CHCHCO* → CCHCO* + H* on Ru(0001) / rev-vdW-DF2 / C-H distance in the transition state (breaking bond) 1.62 Å / magnitude of the transition state's imaginary frequency (rigid slab) 821 cm-1 / net Bader charge on the adsorbate in the transition state -1.03 e / zero-point correction to the forward barrier -0.12 eV
reaction MoHCp(CO)3* → MoH(cyclo[CCHCHCHCH])(CO)3* + H* on Mo(110) / rev-vdW-DF2 (remark: a much lower path may exist; it probably has a faster way to split) / C-H distance in the transition state (breaking bond) 1.54 Å / magnitude of the transition state's imaginary frequency (rigid slab) 1081 cm-1 / net Bader charge on the adsorbate in the transition state -2.98 e / zero-point correction to the forward barrier -0.26 eV
reaction MeCpH* → (MeCp)* + H* on Ir(211), MeCpH: 1-methylcyclopentadiene / rev-vdW-DF2 / C-H distance in the transition state (breaking bond) 1.46 Å / magnitude of the transition state's imaginary frequency (rigid slab) 674 cm-1 / net Bader charge on the adsorbate in the transition state -0.05 e / zero-point correction to the forward barrier -0.14 eV
reaction Rh(Me-amd)* + O* → Rh(CH3NC(CH3)NCH2)* + OH* on Rh(111), Me-amd: N,N'-dimethylacetamidinate / rev-vdW-DF2 / C-H distance in the transition state (breaking bond) 1.51 Å / H-O distance in the transition state (forming bond) 1.12 Å / magnitude of the transition state's imaginary frequency (rigid slab) 851 cm-1 / net Bader charge on the adsorbate in the transition state -0.67 e / zero-point correction to the forward barrier -0.17 eV